First-principles data

crystal; space group; theory; remark; electron band mass [m_e]
Cr3VS6; R-3, No. 148; r²SCAN; not the ground state; 1.79